According to r²SCAN with HSE06 band edges, interstitial Y in YBiO3 (R3c) (in the growth that favours it most) has a defect formation energy E^f for a mid-gap Fermi level of 4.17 eV.